Calculated properties

formula, space group, system, method, result
NbRh, P2/m, "(001) face, film 4.5 angstroms in thickness", GGA-PBEsol, E_surf 2.32 J m-2
Si6GeSn5, Cm, "neutral Ge-on-Si antisite (site 3 of 6), 36-atom cell, from the pure elements", r2SCAN meta-GGA, defect formation energy -0.18 eV